neodymium substituted for lithium at the 180° domain wall on the (11-20) plane of LiNbO<sub>3</sub> (space group R3c), the Y wall, charge +2, defect at (0.25, 0.25, 0.25) of the non-polar parent's rhombohedral cell, one defect per 82 Å² of wall by r2SCAN on r2SCAN+rVV10 geometries (remark: not checked against measurements) => pristine-wall migration barrier for the same area of wall 0.214 eV
Ag (Fm-3m, cubic), antimony on a lattice site by RPBE + defect scattering theory => residual resistivity per atomic percent in the dilute limit 7.32 μΩ cm per at.%